We ran DD-PBE0 on HSE06 geometries on a pair made of a B atom occupying an Al lattice site and a C atom occupying a N lattice site (BAl–CN) in wurtzite AlN (charge 0, spin 1/2, about C1 symmetry, nucleus: Al with 3 N at 1.87 to 1.88 Å and 1 C at 2.10 Å, 2.1 Å from the atom with the most spin) (remark: the isotropic part lacks core polarization) and found that its isotropic component of the aluminum-27 hyperfine interaction is 65.2 MHz and its b(²⁷Al) = (A_∥ − A_iso)/2 is 17.3 MHz.